Computed values

crystal & symmetry & system & method & B_0 [GPa] \\
\hline
Al2AsSb & P3m1 & - & GGA-PBE & 56 \\
YScSi2O7 & C2/m & C2 ordering, 67% unlike pairs & SevenNet-0 (machine-learned potential) & 139 \\
LaLuAl2O6 & P4/mmm & - & SevenNet-0 (machine-learned potential) & 198 \\
RuCo2Ni & P-6m2 & - & PET-OMat-S (machine-learned potential) & 196 \\
In3GaSb4 & P-43m & - & GGA-PBEsol & 45 \\
WSTe & P-6m2 & - & PBE+D3(BJ) & 58 \\
VZn3 & Pm-3m & - & GGA-PBEsol & 135 \\
Ti2WCoSi4 & Pm & - & MACE-MPA-0 (machine-learned potential) & 166 \\